1. Si7Ge (P-43m): PET-OMat-S (machine-learned potential) K_0 84 GPa
2. Cd2HfGeO6 (R3, rhombohedral): MACE-MPA-0+D3(BJ) (machine-learned potential) K_0 171 GPa
3. Si3GeSn2 (Cm, monoclinic): PET-OMAD-S (machine-learned potential) K_0 64 GPa
4. Mg2SnSiN4 (I-4): GGA-PBE K_0 144 GPa
5. In2Ga6As6BiP (Imm2): PET-MAD-S 1.6 (machine-learned potential) K_0 59 GPa
6. SnGe2N4 (I-42d, tetragonal): r²SCAN K_0 163 GPa
7. Mg4AlInB12 (Immm, orthorhombic): PET-OMAD-S (machine-learned potential) K_0 164 GPa
8. RuNi2Al3 (Cmmm, orthorhombic): PET-OMat-S (machine-learned potential) K_0 171 GPa